DFT results

We ran DFT-PBEsol on Cu4GeTe5 (space group R-3m) and found that its shear modulus (Hill average) is 30.46 GPa, its Young's modulus (Hill average) is 81.11 GPa, its elastic constant C11 is 118.4 GPa, its elastic constant C12 is 56.22 GPa, its elastic constant C13 is 66.04 GPa and its elastic constant C33 is 108.8 GPa.
When rhombohedral Hf$_{2}$Mn$_{3}$Fe (space group R$\bar{3}$m) is calculated with optPBE-vdW, the net magnetic moment is 0.64 μB/atom.